First-principles data

Compound & Space group & Case & Theory & Atomic volume [Å³ per atom] \\
\hline
InGa3Te2S2 & P3m1 & at 6 GPa & PET-OMat-S+D3(BJ) (machine-learned potential) & 23.1 \\
TaNi & No. 129 & ε_biax = +0.75% in the (001) plane & PET-MAD-S 1.6 (machine-learned potential) & 14.4 \\
MgB₂Se₂S₂ & No. 8 & - & PET-OMat-S+D3(BJ) (machine-learned potential) & 18.0 \\
NbPtCu₄ & No. 216 & ε_biax = +1.6% in the (110) plane & r2SCAN+SOC & 13.1 \\
RhNiP & No. 129 & - & vdW-DF3-opt1 & 11.9 \\
La₂PtAl₃ & No. 166 & under an applied pressure of 1 GPa & DFT (PBEsol) & 20.4 \\
ZrSnS₂Te₂ & No. 156 & - & rVV10 & 28.0 \\
ordered Mg₀.₇₅Cd₀.₂₅S & No. 166 & - & optPBE-vdW & 18.7 \\